Simulation summary

We ran LDA on Hg_Ga in GaTa2C MAX phase [P63/mmc, #194] (1 of 8 replaced) and found that its density of states within about 0.4 eV of the Fermi energy is 0.369 states/eV per atom.
When the cesium rubidium palladium hydride CsRbPdH2 [Cmcm, #63] is calculated with SCAN (remark: doubtful: it includes the strain energy of another functional's geometry), the E_mix (ref. Cs2PdH2 and Rb2PdH2, both I4/mmm) is 5.486 meV atom⁻¹.
We ran r2SCAN on the (100) face of SrZn3 intermetallic [Pmmn, #59] (4.3 Å thick) and found that its surface energy γ is 0.9 J/m².
When V_Hf[0] in Hf2GeAs3 [P-4m2, #115] (24-site supercell, all Δμ = 0 relative to the elemental phases) is calculated with optB86b-vdW (remark: doubtful: it includes the strain energy of another functional's geometry), the defect formation enthalpy ΔHf is 4.3 eV.
When the (10-10) face of MoPt5 intermetallic [P-62m, #189] (8.3 Å thick) is calculated with PET-OMat-S (machine-learned potential), the surface energy γ is 1.9 J/m².
We ran r2SCAN on Zr_Hf (10-fold site) in hafnium nickel phosphide Hf4Ni3P8 [P-4m2, #115] (12.5% Zr doping) and found that its lattice constant a is 3.578 Å, its c lattice constant is 17.37 Å, its mean dopant–neighbour distance over the 10 closest atoms is 2.756 Å and its per-atom volume change ΔV/V0 is 0.345 %.
We ran r2SCAN on Cs4Te3Se3 [P1] and found that its mean atomic volume is 42 Å^3/atom.
When AgLaOSe [P4/nmm, #129] is calculated with PBEsol, the Debye temperature (elastic) is 282.5 K.